Computed values

* potassium protactinium phosphide KPaP2 (R-3m, No. 166): r²SCAN+rVV10 mean Bader charge (K) 0.78 e, mean Bader charge (Pa) 2.01 e, mean Bader charge (P) -1.39 e
* Y4SiS3 (Pm-3m, No. 221): r2SCAN mean Bader charge (Y) 1.75 e, mean Bader charge (Si) -2.09 e, mean Bader charge (S) -1.64 e
* palladium aluminum germanide Pd8AlGe2 (C2/m, No. 12): r2SCAN mean Bader charge (Pd) -0.37 e, mean Bader charge (Al) 1.91 e, mean Bader charge (Ge) 0.53 e
* ordered ZnBr0.5Cl1.5 (Pmm2, No. 25): r²SCAN+rVV10 mean Bader charge (Zn) 1.14 e, mean Bader charge (Br) -0.50 e, mean Bader charge (Cl) -0.59 e
* C18H18N2S2 (Cc, No. 9): r²SCAN+rVV10 mean Bader charge (C) 0.04 e, mean Bader charge (H) 0.10 e, mean Bader charge (N) -1.31 e, mean Bader charge (S) 0.06 e
* ScTi2Pd8 intermetallic (C2/m, No. 12): r2SCAN mean Bader charge (Sc) 1.66 e, mean Bader charge (Ti) 1.55 e, mean Bader charge (Pd) -0.60 e
* BaZn(SeO3)2 (P21/c): r2SCAN mean Bader charge (Ba) 1.70 e, mean Bader charge (Zn) 1.36 e, mean Bader charge (Se) 2.03 e, mean Bader charge (O) -1.19 e
* barium gold oxide Ba6AuO2 (C2/c, No. 15): r²SCAN+rVV10 mean Bader charge (Ba) 0.81 e, mean Bader charge (Au) -1.85 e, mean Bader charge (O) -1.50 e